DFT results

When a substitutional Ir impurity at the Al site (IrAl) in ordered In0.75Al0.25As (#215) (an ordered alloy) is calculated with r²SCAN+rVV10 (remark: this charge state isn't settled), the Bader charge of the Ir atom (defect charge 0) is -0.21 e and the Bader charge of the Ir atom (defect charge -1) is -0.23 e.